DFT results

| formula | method | remark | result |
|---|---|---|---|
| P4/mmm TiAl(110) on Pbam PbZrO3(100) | r²SCAN+rVV10 with HSE06 band edges | this method failed a lab check: a barrier's change between two metals on one substrate | Schottky barrier height for electrons 1.66 eV; Schottky barrier height for holes 1.87 eV |
| Mo(100) [Im3̄m]/SiB₃(100) [Imma] interface | r²SCAN+rVV10 with HSE06 band edges | this method failed a lab check: a barrier's change between two metals on one substrate | Schottky barrier height for electrons 1.00 eV; Schottky barrier height for holes 1.19 eV |
| Pd2Si on AlP(110) | r²SCAN with HSE06 band edges | this method failed a lab check: a barrier's change between two contacts on one III–V crystal; this method failed a lab check: a barrier's change between two nitrides or other such compounds on Si or Ge | Schottky barrier height for electrons 0.895 eV; Schottky barrier height for holes 1.36 eV |
| Fm-3m TiN(100) on P-31m Li2ZrF6(10-10) | r²SCAN+rVV10 with HSE06 band edges | this method failed a lab check: a barrier's change between two metals on one substrate | Schottky barrier height for electrons 1.10 eV; Schottky barrier height for holes 7.89 eV |
| SrTl(100) [Pm3̄m]/BaSb₂O₆(101̄1) [P3̄1m] interface | r²SCAN+rVV10 with HSE06 band edges | this method failed a lab check: a barrier's change between two metals on one substrate | Schottky barrier height for electrons 0.0724 eV; Schottky barrier height for holes 4.79 eV |
| Rh(001) deposited on rock salt-structured MgO(001) | r²SCAN+rVV10 with HSE06 band edges | - | Schottky barrier height for electrons 3.67 eV |
| P42/mnm TaO2(100) on I4/mmm Ba2HfS4(001) | r²SCAN+rVV10 with HSE06 band edges | this method failed a lab check: a barrier's change between two metals on one substrate | Schottky barrier height for electrons -0.851 eV; Schottky barrier height for holes 2.47 eV |
| MoP(0001) [P6̄m2]/SiO₂(101̄0) [P3₂21] interface | r²SCAN+rVV10 with HSE06 band edges | this method failed a lab check: a barrier's change between two metals on one substrate | Schottky barrier height for electrons 3.32 eV; Schottky barrier height for holes 4.55 eV |
| P4/mmm TiAl(001) on F-43m GaP(100), fit 2 | r²SCAN+rVV10 with HSE06 band edges | this method failed a lab check: a barrier's change between two metals on one substrate | Schottky barrier height for electrons 1.67 eV; Schottky barrier height for holes 0.538 eV |
| PtSn₂(110) [Fm3̄m]/LaScO₃(100) [Pnma] interface | r²SCAN+rVV10 with HSE06 band edges | this method failed a lab check: a barrier's change between two metals on one substrate | Schottky barrier height for electrons 2.48 eV; Schottky barrier height for holes 3.36 eV |
| YMg(100) [Pm3̄m]/ZrO₂(100) [P4₂/nmc] interface | r²SCAN+rVV10 with HSE06 band edges | this method failed a lab check: a barrier's change between two metals on one substrate | Schottky barrier height for electrons 0.804 eV; Schottky barrier height for holes 4.89 eV |
| P6/mmm MgB2(10-10) on P-3m1 Pd3P2S8(0001) | r²SCAN+rVV10 with HSE06 band edges | this method failed a lab check: a barrier's change between two metals on one substrate | Schottky barrier height for electrons 0.546 eV; Schottky barrier height for holes 1.98 eV |
| Mo(110) [Im3̄m]/PdF₄(010) [Fdd2] interface | r²SCAN+rVV10 with HSE06 band edges | this method failed a lab check: a barrier's change between two metals on one substrate | Schottky barrier height for electrons 0.989 eV; Schottky barrier height for holes 1.97 eV |
| Ag(001) deposited on TiO2-terminated cubic perovskite-structured BaTiO₃(001) | r²SCAN+rVV10 with HSE06 band edges | - | Schottky barrier height for electrons 0.0139 eV |
| Cr₂AlC(0001) [P6₃/mmc]/AgScSe₂(101̄2) [P3̄m1] interface, coincidence cell 3 | r²SCAN+rVV10 with HSE06 band edges | this method failed a lab check: a barrier's change between two metals on one substrate | Schottky barrier height for electrons 0.308 eV; Schottky barrier height for holes 1.04 eV |
| TiC(100) [Fm3̄m]/Sb₂S₃(100) [Pnma] interface | r²SCAN+rVV10 with HSE06 band edges | this method failed a lab check: a barrier's change between two metals on one substrate | Schottky barrier height for electrons 0.673 eV; Schottky barrier height for holes 1.11 eV |